When Sc3In3Sb2Te4 in P-1 is calculated with r2SCAN (remark: doubtful: the cell and its end members may not have kept one structure), the mixing enthalpy with respect to C2/c Sc3SbTe2 and C2/c In3SbTe2 is -10.72 meV atom⁻¹.